Simulation summary

PBEsol run on Pb₈Se₃Te₂S₃ in P2/m (remark: doubtful: the cell and its end members may not have kept one structure) finished: energy of mixing ΔE_mix (reference states: Pb₈Se₃Te₅ and Pb₈Se₃S₅, both in space group P2/m) = 33.44 meV/atom